Computed values

Within r2SCAN+rVV10, a surface N atom (bonded to 3 Al, and to C of the adsorbate; level with the adsorbate-free surface's top heavy atom) beside intact adsorbed Ru(EtCp)2 on clean AlN(10-10) (surface coverage 0.59 nm⁻²) (remark: partly dissociated, with a bond stretched by over 18%) is found to have a minimum N–Al bond length of 1.90 angstrom, a max. N-Al bond distance of 1.94 angstrom and a bond length between surface N and adsorbate C of 1.47 angstrom.